Within ωB97X-D3(BJ), the transition state of the gas-phase abstraction MoO2F2 + SiCl3 → MoO2F + SiCl3F (doublet path) is found to have a bond-breaking Mo···F distance of 1.97 Å, a Mo-F Mayer bond order (breaking bond) of 0.53, a forming Si–F bond length of 2.22 Å and a forming-bond Si-F Mayer BO of 0.28.